Computed values

We ran v2-sregTM on ordered ScPtGa1.5Al0.5(0 1 0) surface (space group Cm) (10.5 Å thin film) and found that its work function is 4.4 eV. We ran PBEsol on ordered Mg0.25Cd0.125Hg0.125Zn0.5Te (space group Amm2) and found that its volume is 31 Å³ per atom. When zirconium(IV) oxide (space group Pca21) is calculated with SevenNet-0 (machine-learned potential), the formation energy is -3.4 eV per atom. When ZrO2 (phase not stated) is measured, the formation enthalpy is -1095 kJ/mol (298 K). We ran PBEsol on an Ag_{Cd} center (site 1 of 2) in Mg2BeCdS4 (space group R3m) (1 in every 6 substituted) and found that its substitution energy is 1.8 eV. We ran PET-OMat-S (machine-learned potential) on PtNi3Ge4 (space group Pm) and found that its volume is 15 Å³ per atom. We ran HISS+SOC on HgZn2S2Se(11-20) surface (space group P3m1) (9.9 Å thin film) and found that its electron affinity is 4.0 eV. When Mg3RhPt2(10-10) surface (space group P-3m1) (11.4 Å thin film) is calculated with HSE06, the calculated band gap is 0.0 eV. When the (110) surface of Pb2HgO2Cl2 (space group C2/m) (11.0 Å film) is calculated with r2SCAN, the mean distance to the nearest neighbour is 2.363 Å, the distance between the film's outermost nuclei is 10.21 Å and the shortest distance between two atoms is 2.028 Å. We ran r2SCAN on a V_{N}^{0} center (next to 2 Al and 2 Ga) in ordered Ga1.5Al0.5NAs (space group Pm) (32 atoms per supercell) and found that its density of states within about 0.4 eV of the Fermi level is 0.144 states/eV per atom. When a Fe_{Co} center (site 3 of 5) in Ir2Rh3Co5 (space group P3m1) (x_Fe = 20%) is calculated with AM05, the density of states within about 0.4 eV of the Fermi level is 1.307 states/eV per atom, the spin polarisation near the Fermi level is -9.97 %, the net spin moment of the cell is 9.343 μB and the largest spin moment on one atom is 2.503 μB. When Ba2CaAg2S4 (space group C2/m) is calculated with vdW-DF-C09 (remark: doubtful: it includes the strain energy of another functional's geometry), the formation energy is -1.7 eV per atom. When Cu2Al4AsPSe4 (space group C222) is calculated with PET-OMat-S (machine-learned potential), the volume is 22 Å³ per atom. We ran PBEsol+DMFT on niobium tin carbide (space group Cmcm) and found that its calculated band gap is 0.0 eV. Measurements on Nb2SnC (P63/mmc) find a band gap of 0 eV (a metal, no gap). When IrRhNi2Al4(1 1 0) surface (space group P4/mmm) (6.2 Å thin film) is calculated with HSE06, the work function is 4.8 eV. We ran r2SCAN on a Sb_{Bi} center in Mg2ScBiO6 (space group R3) (1 in every 4 substituted) and found that its lattice constant a is 5.272 Å, its lattice constant c is 14.19 Å, its mean distance from the doped site to its 6 nearest neighbours is 2.010 Å and its change in volume per atom is -1.176 %. When Ti2VMoC4 (space group R3m) is calculated with r2SCAN+SOC, the density of states within about 0.4 eV of the Fermi level is 0.415 states/eV per atom. When Y6Zn3Si2Ge (space group C2/m) is calculated with WC, the density of states within about 0.4 eV of the Fermi level is 0.554 states/eV per atom. When a slab model of the (10-10) surface of Ca3PtAl3Sn2 (roughly 12 angstroms thick, using the ordered phase's crystallographic axes, outermost calcium atoms replaced by magnesium) is calculated with PBEsol, the density of states within about 0.2 eV of the Fermi level is 0.386 states/eV per atom. We ran HSE06+D3(BJ) on a nanosheet of HfTaSnSe6 (space group Cm) (1 layer thick) (remark: doubtful) and found that its work function is 5.3 eV. We ran rVV10 on a nanosheet of ScIBr (space group P21/m) (1 layer thick) and found that its work function is 3.5 eV. We ran r2SCAN on CdSiN2(0 1 0) surface (space group Pna21) (10.0 Å thin film) and found that its electron affinity is 3.9 eV. When MgGaAlSe2Te2 (space group P1) is calculated with HSE06, the calculated widest gap near the Fermi level is 2.566 eV and the calculated gap between filled and empty levels is 2.566 eV. When a Cd_{Ga} center in BaSr2GaO4F (space group I4/mcm) (1 in every 4 substituted) is calculated with r2SCAN, the lattice constant a is 6.904 Å, the lattice constant c is 11.67 Å, the mean distance from the doped site to its 4 nearest neighbours is 2.085 Å and the change in volume per atom is 2.106 %. We ran PBEsol on Ti3Bi (space group Pm-3n) and found that its density of states within about 0.4 eV of the Fermi level is 1.495 states/eV per atom.